DFT results

PET-OMAD-S+D3(BJ) (machine-learned potential) predicts that Mo2S2SeTe (Cm) (biaxial ε∥ = +1%, (100) plane) has a lowest optical phonon frequency at Γ (imaginary shown as negative) of 115.8 cm-1. PBEsol gives SnSe2O6 (P21/c) a lowest optical phonon frequency at Γ (imaginary shown as negative) of 23.92 cm-1.